DFT results

When In4AlGaTe2Se4 (No. 8) is calculated with HSE06+D3, the enthalpy of mixing ΔH_mix from the Cm end members In2GaTeSe2 and In2AlTeSe2 is 5.762 meV atom⁻¹. When the ScMnSi(100) surface (No. 129) (9.4 Å thick layer) is calculated with TM, the net magnetic moment μ is 0.68 μB/atom. We ran DFT-PBEsol on a neutral zirconium-on-palladium antisite in ZrTi2PdO (No. 140) (30-atom supercell, referenced to the pure elements) and found that its energy of formation is 2.25 eV. We ran r2SCAN+D3(BJ)-ATM on BiSO (I4/mmm) and found that its volume is 18.7 A^3/atom. When Cu3AgIn4Te8 (Cm) is calculated with DFT-PBEsol, the N(E) within ~0.4 eV of EF is 0.130 states/eV per atom and the enthalpy of mixing ΔH_mix from the Pmn21 end members AgInTe2 and CuInTe2 is 1.732 meV atom⁻¹. We ran DFT-r2SCAN on the PdNi4(100) surface (No. 12) (3.6 Å thick layer) and found that its N(E) within ~0.2 eV of EF is 0.815 states/eV per atom, its spin polarization ratio near the Fermi energy is -67.55 % and its max. atomic spin moment ms is 0.978 μ_B. We ran SevenNet-0 (machine-learned potential) on ZrNbN (No. 129) and found that its min. optical phonon freq. at Γ (imag. as negative) is 91.38 cm⁻¹. When RuNi6Zn (No. 123) is calculated with r2SCAN+rVV10, the N(E) within ~0.4 eV of EF is 1.325 states/eV per atom. We ran r2SCAN+D3(BJ)-ATM on a (110)-oriented surface of Mo2C (dimolybdenum carbide) (No. 58) (10.4 Å thick layer) and found that its computed band gap Eg is 0.00 eV. As measured, bulk Mo2C (hexagonal, L'3 type, P63/mmc) has a band gap of 0 eV (a metal, no gap). We ran DFT-PBEsol on an indium-on-tin substitution in Pd2CuSn (No. 123) (1/8 substitution) and found that its energy of substitution is -0.12 eV. We ran DFT-HSE06 on an antimony-on-silicon substitution in Ge8SiC (No. 44) (1/5 substitution) and found that its N(E) within ~0.4 eV of EF is 0.098 states/eV per atom. When Ti8V4PdAu3 (No. 8) is calculated with DFT-PBEsol, the volume is 15.1 A^3/atom. When a neutral molybdenum-on-tellurium antisite (site 1 of 3) in Mo4S5Te3 (No. 6) (24-atom supercell, referenced to the pure elements) is calculated with r2SCAN+D3(BJ), the energy of formation is 4.25 eV. We ran r2SCAN+rVV10 on Co substituting for Ni (4-fold site) in Ca2Ni3GaSi4 (C222) (1 in 9) and found that its N(E) within ~0.4 eV of EF is 0.415 states/eV per atom. We ran DFT-r2SCAN on Ba2MgAu6Si (No. 166) and found that its formation energy is -0.59 eV/atom. When CaBi (No. 123) is calculated with HISS, the N(E) within ~0.4 eV of EF is 0.271 states/eV per atom. When the (001) surface of Ti2MoGe6 (C222) (20.1 Å film) is calculated with DFT-PBEsol, the WF is 3.98 eV. We ran DFT-r2SCAN on a (001) thin film of Ti3Zn2O (~8 Å thick, indexed on the ordered crystal's axes, outermost Ti replaced by Hf) (remark: doubtful) and found that its WF is 3.61 eV. When the Mg2Cd2S3Te(11-20) surface (No. 160) (8.4 Å thick layer) is calculated with r2SCAN+rVV10, the ionization energy is 5.97 eV. We ran TASK on a free-standing 2D crystal of Sc2Se3 (scandium(III) selenide) (No. 166) (layer count 2) and found that its CBM depth below vacuum is 4.55 eV. When YPtPdIn (No. 216) is calculated with DFT-r2SCAN, the formation energy is -0.97 eV/atom. We ran DFT-r2SCAN on the (100) surface of CaAg2Ga (Pnma) (3.9 Å film) and found that its mean NN distance is 2.705 Å, its slab thickness d between the centres of the outermost atoms is 2.963 Å and its smallest interatomic separation is 2.610 Å. We ran r2SCAN+D3(BJ) on a free-standing 2D crystal of W2S2SeTe (No. 8) (layer count 2) (remark: doubtful) and found that its CBM depth below vacuum is 5.14 eV. We ran r2SCAN+SOC on the Ir2In3(0001) surface (No. 164) (5.5 Å thick layer) and found that its surface energy is 1.16 J m⁻².